First-principles data

compound, symmetry, system, theory, remark, A(⁹¹Zr) principal value (smallest in magnitude) [MHz], A(⁹¹Zr) principal value (middle in magnitude) [MHz], A(⁹¹Zr) principal value (largest in magnitude) [MHz]
monoclinic ZrO2, P21/c, "Ga on Zr's site next to Sc on Zr's site, charge -1, spin 1/2, about C1 symmetry, nucleus: Zr with 7 O at 2.05 to 2.28 Å, 2.28 Å from the atom with the most spin", HSE06, this charge is never the stable one; the isotropic part is numerically unsure by about 3 MHz; the isotropic part lacks core polarization, 9.05, 9.61, 11.1